Calculated properties

Ba2Pd3PtAs4 (space group P-4m2) | r2SCAN meta-GGA | E_f -0.83 eV per atom